1. Mg₂S₄SeTeZn₄ in Cm, #8: MACE-MPA-0 (machine-learned potential) mean atomic volume 23 Å^3/atom
2. Cd₅S₂Se₂Te in Cm, #8, Te-site Sb, 1 in 4: r2SCAN+rVV10 (remark: doubtful: it includes the strain energy of another functional's geometry) ΔE_sub 1.7 eV
3. CSi₈Sn in Cm, #8: GGA-PBEsol mean atomic volume 19 Å^3/atom
4. Ga₄MgYb in P6̄m2, #187, (112̄0) surface, 4.4 Å film: HSE12s D(E) averaged from about 0.2 eV below to about 0.2 eV above E_F 0.508 states/eV per atom
5. Ge3SiC in C2/m, neutral C-on-Si antisite, 30-atom cell: GGA-PBEsol D(E) averaged from about 0.4 eV below to about 0.4 eV above E_F 0.109 states/eV per atom
6. MgCoO3 in R-3: SCAN+rVV10 net spin moment 0.2 μB per atom
7. BCaCo₂P in I4mm, #107, (100) surface, 5.4 Å film: v2-sregTM calculated bandgap energy 0.0 eV
8. Fe₅Ni₂Pd₂Pt in P4mm, #99, Pd-site Pb (site 1 of 2), 12.5% Pb: r2SCAN meta-GGA D(E) averaged from about 0.4 eV below to about 0.4 eV above E_F 0.668 states/eV per atom, spin polarisation near the Fermi level -57.44 %, M_tot per cell 70.29 Bohr magnetons, maximum site-projected spin moment 3.220 Bohr magnetons